Within optB88-vdW//r2SCAN+rVV10, the reaction TiBr4 → TiBr3* + Br* at a full inhibitor layer of butanethiol (bound by BuSH → C4H9S* + ½ H2; 5.6 per nm²), less one molecule per cell, on bare TiN(100) (1.78 nm² cell) (remark: not checked against measurements; other bonds change too; the inhibitors move aside, over an unknown barrier; the reference layer relaxed to a lower form) is found to have an energy of the adsorbed products relative to the separated reactants of -0.45 eV.
The reaction [C4H12NSi]* + Mo(MeCp)(CO)2(NO) → [C4H12NSi]Mo(MeCp)(CO)(NO)* + CO (Mo(MeCp)(CO)2(NO) = dicarbonyl(methylcyclopentadienyl)(nitrosyl)molybdenum) at a full inhibitor layer of bis(dimethylamino)dimethylsilane (bound by SiMe2(NMe2)2 + H* → SiC4H12N* + C2H7N; 2.1 per nm²), less one molecule per cell, on amorphous SiO2 with 4.1 OH per nm² (1.45 nm² cell) was studied in HSE06-D3(BJ)//r2SCAN+rVV10 (remark: not checked against measurements; one patch of a glass that a learned potential made; the reference layer relaxed to a lower form; the slab has a lower form), where its energy of the adsorbed products relative to the separated reactants equals 0.94 eV and its ΔE_rxn (separated reactants → separated products) equals 0.94 eV.
Within optB88-vdW//r2SCAN+rVV10, the reaction Mo(CO)6 → MoC6O6* (in which its C bonds to the surface's O) on aminated monoclinic HfO2(001) with 3.8 × 10¹⁴ cm⁻² bridging NH2 and 3.8 × 10¹⁴ cm⁻² bridging OH (1.06 nm² surface unit cell) (remark: not checked against measurements; the slab has a lower form) is found to have an energy of the adsorbed products relative to the separated reactants of -0.16 eV.
Within optB88-vdW//r2SCAN+rVV10, the reaction MoOF4 → MoF4* + O* at a full inhibitor layer of butanethiol (bound by BuSH → C4H9S* + ½ H2; 6.1 per nm²), less one molecule per cell, on clean W(110) (1.48 nm² surface unit cell) (remark: not checked against measurements; the reference layer relaxed to a lower form) is found to have an energy of the adsorbed products relative to the separated reactants of -3.46 eV.